Calculated properties

[rev-vdW-DF2] SiH3 adsorbed on Ru(0001) precovered with 2.5 acac per nm², 1.59 nm² cell, acac: acetylacetonate: shortest interfacial Si–Ru bond, adsorbate Si to surface Ru = 2.32 Å, shortest interfacial H–Ru bond, adsorbate H to surface Ru = 1.72 Å, d_max(Si-H) within the adsorbate = 1.79 Å